Computed values

Q: What does DFT (r2SCAN) give for an O atom (bonded to 1 In, 1 Ga and 2 Zn; 2.85 Å from the defect) at interstitial H (charge +1; as a hydroxyl; nearest metals In at 2.4 Å, Zn at 2.5 Å, Zn at 2.6 Å, In at 2.6 Å and In at 2.6 Å) in amorphous 3:1:1 indium-gallium-zinc oxide (remark: not checked against measurements; a learned potential made the glass; without the cell's charged background, about 0.2 eV higher per unit of positive charge; with the core hole its sign may differ)?
A: The initial-state O 1s binding-energy shift (relative to its element's mean in the defect-free film) is 0.17 eV and the initial-state O 1s binding-energy shift (relative to the same atom without the defect) is 0.13 eV.